DFT results

According to PBE+U, La₃SnVO₈ (Cmcm) has a net magnetic moment μ of 0.00 μ_B/atom.